Computed values

hexagonal Ni6BAs2 (No. 189) by r2SCAN → interband ε2 (3 eV) 14, interband ε2 (5 eV) 8.1
rhombohedral Sn5Pt5Zr4Sc (No. 160) by r2SCAN → interband ε2 (0.5 eV) 15, interband ε2 (0.75 eV) 3.9, interband ε2 (1 eV) 2.5, interband ε2 (1.25 eV) 1.7, interband ε2 (1.5 eV) 1.2, interband ε2 (2 eV) 3.5
monoclinic Cu2Mg2Ge (No. 15) by r2SCAN → interband ε2 (3 eV) 17, interband ε2 (5 eV) 5.1
tetragonal Al2Ag3Mg (No. 123) by r2SCAN → interband ε2 (0.5 eV) 37, interband ε2 (0.75 eV) 16, interband ε2 (1 eV) 39, interband ε2 (1.25 eV) 44, interband ε2 (1.5 eV) 34, interband ε2 (2 eV) 24
rhombohedral Al3NiZr2 (No. 166) by r2SCAN → interband ε2 (0.5 eV) 91, interband ε2 (0.75 eV) 57, interband ε2 (1 eV) 42, interband ε2 (1.25 eV) 31, interband ε2 (1.5 eV) 28, interband ε2 (2 eV) 17
CrFeRuGe (F-43m) by r2SCAN → interband ε2 (0.5 eV) 3.7, interband ε2 (0.75 eV) 21, interband ε2 (1 eV) 34, interband ε2 (1.25 eV) 35, interband ε2 (1.5 eV) 32, interband ε2 (2 eV) 34
orthorhombic Al4Pt5Nb (No. 47) by r2SCAN → interband ε2 (3 eV) 10, interband ε2 (5 eV) 8.6
tetragonal PdZrHf (No. 129) by r2SCAN → interband ε2 (3 eV) 16, interband ε2 (5 eV) 11